| compound | space group | expt. | theory | energy of formation [eV per atom] |
|---|---|---|---|---|
| Tl2AgCuTe2 | Pmn21 | - | DFT (r2SCAN) | -0.21 |
| RbMnCl3 | Pm-3m | RbMnCl3 (hexagonal, hexagonal BaTiO3 type, P63/mmc): formation enthalpy = -224.7 kcal/mol (298 K, solution calorimetry) | r2SCAN+U+rVV10 | -1.94 |
| MnTcBr6 | P312 | - | r2SCAN+U | -0.87 |
| MgSiN2 | Pmc21 | - | r2SCANh | -1.31 |
| Cu(IO3)3 | R-3 | - | r2SCAN+rVV10 | -0.36 |
| CsNiO2 | P-1 | - | r2SCAN+U | -1.18 |
| K2Mo4O11 | Cc | - | r2SCAN+U | -2.01 |
| Ag3SbS4 | Pmn21 | - | DFT (r2SCAN) | -0.18 |
| Cs2YbHgF6 | Fm-3m | - | DFT (r2SCAN) | -3.01 |
| PCl3 | Pnma | - | r2SCAN+D4 | -0.86 |
| MgMnNi4 | F-43m | - | DFT (r2SCAN) | -0.16 |
| Nb3W2Ge3 | C2/m | - | DFT (r2SCAN) | -0.29 |